Simulation summary

Crystal  Symmetry  Case  Theory  Result
LaAuCu2  R3m  -  r2SCAN  length of lattice vector a 4.314 Å; c-axis lattice parameter 15.07 Å; mass per unit volume 9.492 g/cm3; average nearest-neighbor distance 2.687 Å; shortest interatomic distance d<sub>min</sub> 2.502 Å
Ta<sub>2</sub>AlC MAX phase  P6<sub>3</sub>/mmc  cadmium incorporated on the tantalum sublattice (Cd<sub>Ta</sub>), 1 in 16  r2SCAN  length of lattice vector a 3.082 Å; c-axis lattice parameter 14.04 Å; average nearest-neighbor distance at the 3-coordinate dopant site 2.507 Å; relative variation of the volume per atom 1.094 %
orthorhombic Sn<sub>5</sub>Ge<sub>8</sub>Si  Imm2  aluminum incorporated on the germanium sublattice (Al<sub>Ge</sub>) (site 6 of 8), 1 in 16  r2SCAN  length of lattice vector a 4.203 Å; b-axis lattice constant 4.213 Å; c-axis lattice parameter 42.42 Å; average nearest-neighbor distance at the 4-coordinate dopant site 2.578 Å; relative variation of the volume per atom 0.115 %
monoclinic Ga<sub>4</sub>VO<sub>8</sub>  C2/m  tin incorporated on the gallium sublattice (Sn<sub>Ga</sub>) (4-fold site), 1 in 8  r2SCAN  length of lattice vector a 12.25 Å; b-axis lattice constant 3.067 Å; c-axis lattice parameter 9.557 Å; average nearest-neighbor distance at the 4-coordinate dopant site 1.945 Å; relative variation of the volume per atom 3.167 %